First-principles data

SevenNet-0 (machine-learned potential) gives Ga₂Ni₄FeMn (space group P4/mmm) (+3% strain applied along the [001] axis) a volume of 12.0 Å³/atom.

v2-sregTM predicts that RuCrAs2 (space group Pmc21) (on the lattice of RuCrP2) has a calculated band gap of 0.00 eV.

HSE gives GeSc₂Te₄ (space group I4̄) (at the lattice parameters of GeIn₂Te₄) an electron effective mass of 0.76 m_e.

PET-OMat-S (machine-learned potential) predicts that Co₂Ti₃Si₃ (space group Cmcm) (-1.2% strain applied along the [010] axis) has an energy relative to the unstrained cell of 1.120 meV/atom and a uniaxial stress, positive in tension of -2.196 GPa.

GGA-PBEsol predicts that Pt₆Eu₂Si (space group C2/m) has a density of 15.63 g/cm³, a mean distance to the nearest neighbour of 2.552 Å, a lattice constant a of 9.648 Å, a lattice constant b of 5.593 Å, a lattice constant c of 6.109 Å and a β of the conventional cell of 104.4 °.

r²SCAN gives HfZr4In (space group Cmmm) a volume of 22.6 Å³/atom.

r²SCAN gives ZrTiN2 (space group C2/m) a volume of 10.9 Å³/atom.

GGA-PBEsol predicts that Sn₇In₂ (space group P3̄1m) has a density of states within about 0.2 eV of the Fermi level of 0.443 states/eV per atom.

r2SCAN+D3(BJ) gives CuO₂F (space group C222₁) ((001) plane strained biaxially by -2%) a volume of 10.0 Å³/atom.

HSE gives Ag₃K₂CsC₆ (space group C2/m) a mean distance from the Ag site to its 2 nearest neighbours of 2.038 Å.

GGA-PBEsol predicts that Ga₂Gd (space group P6/mmm) has a magnetic moment of 2.38 μB/atom.

r²SCAN predicts that Sn₂AgNi₂ (space group P3m1) has a formation energy of -0.11 eV/atom.

r2SCAN+SOC predicts that AgCuPd₂La₂Ca₂ (space group Cm) has a density of states within about 0.2 eV of the Fermi level of 0.668 states/eV per atom.

r²SCAN predicts that Mg2CdZnTe4 (space group Cm) (-0.5% uniaxial strain along [001]) has a hole mass (harmonic mean over directions) of 0.399 m_e, an energy relative to the unstrained cell of 0.130 meV/atom and a uniaxial stress, positive in tension of -0.217 GPa.

r2SCAN+D3(BJ)-ATM gives RhTa₅ (space group Cmmm) (+3% strain applied along the [100] axis) a volume of 17.2 Å³/atom.

PET-OMAD-S (machine-learned potential) gives MgAg₂SiS₄ (space group Pmn2₁) a formation energy of -0.67 eV/atom.

TM predicts that Al₄N₂AsSb (space group Pmm2) has a formation energy of -0.43 eV/atom.

LAK predicts that SnHgSTe (space group P4/mmm) (remark: doubtful: it includes the strain energy of another functional's geometry) has a formation energy of 0.02 eV/atom.

GGA-PBEsol gives Pb₂TiCaO₆ (space group P4mm) a hole mass (harmonic mean over directions) of 0.702 m_e.

GGA-PBEsol predicts that SnZnGePAs (space group P1) has a volume of 21.5 Å³/atom.

SCAN+rVV10 predicts that Bi₂AsSe₂ (space group C2/m) (4 GPa) has a calculated band gap of 0.00 eV.

vdW-DF-cx gives ordered Ga₀.₈Al₀.₂As₀.₆Sb₀.₄ (space group Imm2) (ε_biax = +1.5% in the (100) plane, all other strains zero) a calculated band gap of 0.00 eV.

MS-PBEl predicts that ordered Cs₀.₅Rb₀.₅VN₂ (space group F4̄3m) ((001) plane strained biaxially by -3.6%) has a volume of 17.8 Å³/atom.

GFN1-xTB (tight binding) gives In2Ga2P3Sb (space group Cm) (+3% biaxial strain in the (010) plane) a volume of 26.2 Å³/atom.